Computed values

At the ωB97X-D3(BJ) level, gaseous dmae (name: 2-dimethylaminoethoxyl radical) shows a ZPE correction of 3.845 eV.

At the ωB97X-D3(BJ) level, gaseous ZnH(OH)⁻ (doublet, anion of: hydrido(hydroxo)zinc) (remark: the ion is at best metastable) shows a ZPE correction of 0.459 eV.

At the ωB97X-D3(BJ) level, gaseous Htriaz⁺ (doublet, rearranged, cation of: 1,3-diisopropyltriazene) (remark: the ion is at best metastable) shows a ZPE correction of 5.892 eV.

According to ωB97X-D3(BJ), gaseous ZrCp(NH2) (name: amido(cyclopentadienyl)zirconium) has a ZPE correction of 2.929 eV.

At the ωB97X-D3(BJ) level, gaseous MgCl(OEt) (name: chloro(ethoxo)magnesium) shows a ZPE correction of 1.949 eV.

According to ωB97X-D3(BJ), gaseous VCl3(OEt) (name: trichloro(ethoxo)vanadium) has a ZPE correction of 2.049 eV.

According to ωB97X-D3(BJ), gaseous IrH2F (name: fluorodihydridoiridium) has a ZPE correction of 0.459 eV.

At the ωB97X-D3(BJ) level, gaseous AlH(SMe)⁺ (singlet, cation of: hydrido(methanethiolato)aluminium) shows a ZPE correction of 1.254 eV, a minimum harmonic frequency ω$_{min}$ of 54 cm⁻¹ and a highest normal-mode frequency (harmonic) of 3218 cm⁻¹.

According to ωB97X-D3(BJ), gaseous Si(OMe)3⁻ (singlet, anion of: trimethoxosilicon) has a ZPE correction of 3.423 eV.

At the ωB97X-D3(BJ) level, gaseous Hf(OH)⁺ (singlet, cation of: hydroxohafnium) shows a ZPE correction of 0.348 eV.

At the ωB97X-D3(BJ) level, gaseous Nb(SiH3)F4⁺ (doublet, rearranged, cation of: tetrafluoro(silyl)niobium) shows a ZPE correction of 0.948 eV.

At the ωB97X-D3(BJ) level, gaseous CH3CF2CH3⁺ (doublet, cation of: 2,2-difluoropropane) shows a ZPE correction of 2.306 eV.

At the ωB97X-D3(BJ) level, gaseous MoO2(OMe)2⁻ (doublet, anion of: dimethoxodioxomolybdenum) shows a ZPE correction of 2.413 eV.

According to ωB97X-D3(BJ), gaseous RhCp (name: (cyclopentadienyl)rhodium) has a ZPE correction of 2.267 eV.

At the ωB97X-D3(BJ) level, gaseous SOBr (name: bromooxosulfur) shows a ZPE correction of 0.119 eV.

According to ωB97X-D3(BJ), gaseous Fe(dmbd) (name: (2,3-dimethylbutadiene)iron) has a ZPE correction of 3.853 eV.

According to ωB97X-D3(BJ), gaseous ZrCp(NMe2)⁺ (doublet, rearranged, cation of: (cyclopentadienyl)(dimethylamido)zirconium) has a ZPE correction of 4.565 eV.

According to ωB97X-D3(BJ), gaseous BF3(OMe2)⁺ (doublet, in loosely held pieces, cation of: (dimethyl ether)trifluoroboron) has a ZPE correction of 2.448 eV.

At the ωB97X-D3(BJ) level, gaseous Al(OAc)2⁺ (singlet, cation of: bis(acetato)aluminium) shows a ZPE correction of 2.873 eV.

According to ωB97X-D3(BJ), gaseous SnCl2(OH)⁻ (singlet, anion of: dichloro(hydroxo)tin) has a ZPE correction of 0.397 eV, a minimum harmonic frequency ω$_{min}$ of 101 cm⁻¹ and a highest normal-mode frequency (harmonic) of 3878 cm⁻¹.

At the ωB97X-D3(BJ) level, gaseous Si(tBu)F3 (name: (tert-butyl)trifluorosilane) shows a ZPE correction of 3.594 eV.

According to ωB97X-D3(BJ), gaseous SeO2F2⁻ (doublet, anion of: difluorodioxoselenium) has a ZPE correction of 0.258 eV, a minimum harmonic frequency ω$_{min}$ of 140 cm⁻¹ and a highest normal-mode frequency (harmonic) of 975 cm⁻¹.

At the ωB97X-D3(BJ) level, gaseous Ga(allyl)Me2⁻ (doublet, anion of: (allyl)dimethylgallium) shows a ZPE correction of 3.793 eV.

At the ωB97X-D3(BJ) level, gaseous Sr(allyl)⁺ (singlet, cation of: (allyl)strontium) shows a ZPE correction of 1.871 eV.